| compound | symmetry | system | method | remark | result |
|---|---|---|---|---|---|
| (010) Ni₃PdCo₂ surface | C2/m, No. 12 | film 11.4 angstroms in thickness | PET-OMat-S (machine-learned potential) | - | surface energy 2.35 J/m² |
| Zn₃Au₂Sc₂ | - | film with its surfaces parallel to the (100) planes, slab thickness of about 9 Å, indexed in the ordered cell, Au atoms nearest the surface replaced with Pt | r²SCAN | - | work function 3.57 eV |
| SnGeO₃ | P2₁/c, No. 14 | Al on the Ge site, 1 in every 8 substituted | LDA | doubtful: the moment doesn't fit the electron count, so bands are partly filled on this k-mesh | net spin moment of the cell 0.635 μB; largest spin moment on one atom 0.114 μB |
| PtTa | P4/nmm, No. 129 | Co on the Pt site, 1 in every 16 substituted | r²SCAN | - | density of states within about 0.4 eV of the Fermi level 0.473 states/eV per atom |
| CdZn₄Sc₆Si | Cmmm, No. 65 | - | MACE-MPA-0 (machine-learned potential) | - | transverse speed of sound in a polycrystal 2.666 km/s; elastic Debye temperature 331.1 K |
| Cu₄AgTi₃ | Pmm2, No. 25 | neutral Cu monovacancy (next to 4 Ag, 6 Cu and 2 Ti), 32-atom supercell, elemental reference states | optB86b-vdW | doubtful: it includes the strain energy of another functional's geometry | formation energy 1.04 eV |
| Co₇Ir | Fm-3m, No. 225 | neutral Co monovacancy (next to 10 Co and 2 Ir), 32-atom simulation cell, Ir-rich chemical potentials | HSE06 | doubtful: it includes the strain energy of another functional's geometry | formation energy 1.55 eV |
| CoTeO₃ (cobalt(II) tellurite) | Pnma, No. 62 | - | r2SCAN+rVV10 | not the ground state | largest spin moment on one atom 2.631 μB |
| In₂Zn₂AgNaS₆ | Pm, No. 6 | - | GGA-PBEsol | - | mean distance from Zn to its 4 nearest neighbours 2.336 Å |
| Ir2RhAl3 | P4/mmm | neutral Al-on-Ir antisite, 24-atom cell, from the pure elements | HSE06 | doubtful: it includes the strain energy of another functional's geometry | formation energy 3.03 eV |
| Sn₂ZrSSe₅ | Cm, No. 8 | 2D form, 1-layer slab | HSE06+D3 | - | ionization energy 6.53 eV |
| Lu2BiO2 | I4/mmm | (101) surface, 10.9 Å film | r2SCAN+D3(BJ)-ATM | doubtful | density of states within about 0.2 eV of the Fermi level 0.080 states/eV per atom |